When VW2N3 [P-62c, hexagonal] is calculated with DFT (PBEsol) (remark: doubtful: the cell and its end members may not have kept one structure), the ΔH_mix relative to WN (P-6m2) and VN (P-6m2) is -80.96 meV/atom.